DFT results

Q: What does GGA-PBEsol give for SnNa2MgS4 (I-4) (remark: doubtful: it relaxed to a cell whose proportions differ from the given one's by over 8%)?
A: The mean electron effective mass is 0.33 m_e.

Task: estimate the GGA-PBEsol result for Pb4MgSSe4 (R3m).
Answer: mean electron effective mass 0.64 m_e

Task: estimate the GGA-PBEsol result for MgGeN2 (magnesium germanium nitride) (I-42d).
Answer: mean electron effective mass 0.23 m_e

Q: What does HISS give for HgGa4As4Te (R3m)?
A: The mean electron effective mass is 0.05 m_e.